compound & space group & case & functional & remark & result \\
\hline
Sr$_{5}$Zr$_{2}$Ti$_{2}$NbN$_{10}$ & P4 & wavelength: 1550, thickness: 10 & r2SCAN+rVV10 & - & CIELAB a* 1; b* value -9; CIELAB chroma C*$_{ab}$ 9; solar absorptance of a flat surface 77 %; daylight transmittance at a film thickness of 10 nm 86 %; bandwidth of hyperbolic dispersion 0.42 eV \\
KGeB$_{3}$ & R-3m & - & DFT-r2SCAN & - & electronic dielectric permittivity ε$_{el}$ (r2SCAN meta-GGA) 7.49 \\
LiIn$_{2}$S$_{4}$ & Fd-3m & - & DFT (LDA) & - & average volume per atom 20.7 Å3/atom \\
NdCrGeO$_{5}$ & Pbam & - & DFT-HSE06 & 4f levels left out & calculated band gap E$_{g}$ 4.74 eV \\
Mg$_{2}$ZnF$_{6}$ & P4$_{2}$/mnm & temperature: 300 & DFT-HSE06 & - & κ$_{L}$ along the highest-κ$_{L}$ direction (BTE, HSE06, 300 K) 9.30 W m-1 K-1; isotopically pure mean κ$_{L}$ at 300 K (HSE06, BTE) 8.57 W m-1 K-1; Γ$_{4ph}$/Γ$_{total}$ of heat-carrying modes (300 K, BTE, HSE06) 6.9 %; Λ$_{50}$ at 300 K (phonon BTE, HSE06) 21.0 nm; lattice thermal conductivity along the a axis at 300 K from the Boltzmann transport equation with HSE06 7.97 W m-1 K-1; lattice thermal conductivity along the b axis at 300 K from the Boltzmann transport equation with HSE06 7.97 W m-1 K-1 \\
BaCaMgWN$_{4}$ & P2$_{1}$/c & temperature: 300 & Boltzmann equation in PBEsol & - & isotropic average of κ$_{ph}$ at T = 300 K from the Peierls-Boltzmann equation at the PBEsol level 3.09 W m-1 K-1; smallest eigenvalue of κ$_{lat}$ (PBEsol, phonon BTE, T = 300 K) 1.99 W m-1 K-1; PBEsol-BTE phonon thermal conductivity anisotropy factor (maximum/minimum) at T = 300 K 2.03; average phonon linewidth-to-frequency ratio at 300 K from the Boltzmann transport equation with PBEsol 2.37 %; relative contribution of phonon coherences to the lattice thermal conductivity at 300 K (BTE, PBEsol) 12.16 % \\
Ca$_{8}$Cr$_{3}$RhV$_{4}$O$_{24}$ & P-1 & - & r2SCAN+U & - & ρ 4.53 g/cm^3; energy above the convex hull of competing phases 46 meV atom⁻¹ \\
bismuth nickelate & P-1 & temperature: 300 & DFT-HSE06 & without scattering by spins & κ$_{L}$ along the highest-κ$_{L}$ direction (BTE, HSE06, 300 K) 2.84 W m-1 K-1; isotopically pure mean κ$_{L}$ at 300 K (HSE06, BTE) 2.30 W m-1 K-1; lattice thermal conductivity along the a axis at 300 K from the Boltzmann transport equation with HSE06 2.63 W m-1 K-1; lattice thermal conductivity along the b axis at 300 K from the Boltzmann transport equation with HSE06 2.04 W m-1 K-1; BTE-predicted c-direction phonon thermal conductivity κ$_{ph}$ at 300 K in HSE06 2.18 W m-1 K-1 \\
NaC6 & P6/mmm & - & DFT-r2SCAN & - & line resistivity at 8 nm linewidth and 300 K (square cross-section, r2SCAN) 13.5 micro-ohm cm \\
NbNi2Zn & Fm-3m & element: Ni, hole: whole & r2SCAN, with a whole hole & - & Ni K-edge E$_{0}$ (first inflection, FCH) 8340.6 eV; energy of the first absorption maximum at the nickel K edge in the full-core-hole (FCH) approximation 8357.6 eV; X-ray absorption cross section at the first maximum of the nickel K edge in the full-core-hole approximation 0.0285 Mb; energy of the strongest Ni K-edge peak (full core hole) 8357.6 eV \\
VFe$_{2}$Al$_{3}$ & P-3m1 & - & DFT-r2SCAN & - & bulk modulus B 126 GPa \\
YTaNb$_{2}$O$_{6}$ & Cmcm & - & DFT-HSE06 & - & calculated smallest valence-to-conduction band separation at the same k-point 1.98 eV; calculated SOC-corrected band gap 1.96 eV \\
AlMoF$_{6}$ & R32 & - & Boltzmann equation in r2SCAN+U+rVV10 & without scattering by spins & lattice thermal conductivity along the least conductive direction at 300 K (BTE, r2SCAN+U) 5.65 W m-1 K-1; r2SCAN+U Boltzmann-transport phonon thermal conductivity anisotropy factor (highest/lowest direction) at T = 300 K 1.57; isotropic average of κ$_{ph}$ (300 K, r²SCAN+U including dispersion interactions) 6.7 W m-1 K-1 \\
Mg$_{2}$Mo$_{3}$O$_{8}$ & R3m & - & DFT-r2SCAN & - & ρ 5.23 g/cm^3; energy above the convex hull of competing phases 94 meV atom⁻¹; energy of cohesion 5.65 eV per atom \\
ZnSiSb2 & I-42d & (116) surface & DFT-r2SCAN & - & surface energy 0.63 J/m² \\
TaNbO$_{5}$ & P-1 & - & DFT-r2SCAN & - & ρ 6.98 g/cm^3; energy above the convex hull of competing phases 3 meV atom⁻¹; energy of cohesion 7.07 eV per atom \\